Computed values

At the HSE level, the (100) surface of Pb2OF2 (P42/nmc) (16.3 Å film) shows a γ_surf of 0.25 J m-2.
According to r²SCAN, the (110) surface of Cs4TlCl5 (I4) (22.7 Å film) has a γ_surf of 0.17 J m-2.
According to GGA-PBEsol, the (100) surface plane of Au4Ag3Sn2 (C2/m) (film thickness 8.7 Å) (remark: doubtful: the cells may differ in a second way, such as a distortion that only some of them made, so their differences needn't come from the stated change) has a γ_surf of 0.80 J m-2.
At the GGA-PBEsol level, the (001) surface of Ag2PO4 (Fddd) (8.9 Å film) shows a γ_surf of 0.74 J m-2.
According to GGA-PBEsol, the (100) surface plane of MoRu (C2) (film thickness 3.5 Å) has a γ_surf of 3.04 J m-2.
At the GGA-PBEsol level, the (110) surface plane of Y5Bi4Te (I4/m) (film thickness 13.9 Å) shows a γ_surf of 0.88 J m-2.
According to MACE-MPA-0 (machine-learned potential), the (10-10) surface of Ti6In2O (P-3m1) (15.2 Å film) has a γ_surf of 1.45 J m-2.
At the HISS level, the (0001) surface plane of iridium (Ir) (P63/mmc) (film thickness 6.6 Å) (remark: doubtful: it includes the strain energy of another functional's geometry) shows a γ_surf of 3.13 J m-2.